- I₈BrCl₃ [P1, triclinic], under biaxial strain of -0.75% in the (100) plane: HSE06+D3(BJ) min. optical phonon freq. at Γ (imag. as negative) 14.42 cm^-1
- B20 NiSi, +2.4% [111] uniaxial strain: DFT (r2SCAN) min. optical phonon freq. at Γ (imag. as negative) 116.0 cm^-1